r²SCAN+rVV10 gives Cl₉Cs₃Nb₂ in P6₃/mmc, hexagonal (remark: the magnetic order is undecided) a largest atomic moment of 0.55 μB. r²SCAN+U predicts that F₆FeV in R3̄, rhombohedral has a largest atomic moment of 4.08 μB, a magnetisation of 0.35 T and a lead of parallel spins over the best other order of -58 meV per magnetic atom. r²SCAN+U predicts that Co₂LiO₄ in Imma, orthorhombic has a largest atomic moment of 2.78 μB, a magnetisation of 0.00 T and a lead of parallel spins over the best other order of -13 meV per magnetic atom. r2SCAN predicts that OSn₂Yb₄ in I4/mmm, tetragonal (remark: the magnetic order is undecided) has a largest atomic moment of 0.32 μB, a magnetisation of 0.00 T, a size of the spin polarisation at Fermi level of 0.0 % and a lead of parallel spins over the best other order of -6 meV per magnetic atom.